DFT results

compound & method & remark & refractive index at 1550 nm \\
\hline
a-S$_{0.38}$Sb$_{0.25}$Ge$_{0.21}$Se$_{0.16}$ & r2SCAN with HSE06's shift & a learned potential made the glass & 3.088 \\
a-As$_{0.43}$Se$_{0.39}$Sb$_{0.18}$ & r2SCAN with HSE06's shift & a learned potential made the glass & 3.567 \\